| crystal | symmetry | method | result |
|---|---|---|---|
| CsSmSiS4 | P2_12_12_1 | r2SCAN+rVV10 | effective mass of electrons 1.70 m_e |
| tin disulfide | R-3m | r2SCAN + SOC | hole-band spin splitting 0.00 meV; coefficient α of the SOC-induced valence-band spin splitting 0.00 eV Å; spin splitting of the conduction band 0.00 meV; conduction-band spin-splitting coefficient α 0.00 eV Å |